compound & space group & case & functional & remark & axial ¹⁹⁵Pt hyperfine coupling b (A∥ = a + 2b) [MHz] \\
\hline
diamond cubic silicon & Fd-3m, #227 & complex formed by a platinum substitutional and an antimony substitutional (PtSi–SbSi), charge 0, spin 1/2, about Cs symmetry, nucleus: Pt with 3 Si at 2.30 to 2.33 Å and 1 Sb at 2.55 Å, part of the defect and with the most spin & DD-PBE0 on HSE06 geometries & transition-metal guests' couplings missed their lab check; the orbital term is left out, and may be large & 271 \\